r²SCAN predicts that AlZnSr₂ in Amm2, No. 38 (spin-orbit: if heavy) has a logarithmic mean energy of the phonons that couple in r2SCAN, with any correction for spin-orbit coupling of 11.1 meV and a product of λ and the phonons' mean square energy in r2SCAN, with any correction for spin-orbit coupling of 78 meV².
r²SCAN predicts that AgMg2GaTe4 in I-42m has a lattice thermal conductivity in its best direction at 300 K by the Boltzmann equation in r2SCAN of 2.75 W/(m K) and a rise in the lattice thermal conductivity in r2SCAN at 300 K with one isotope of each element of 1.36 %.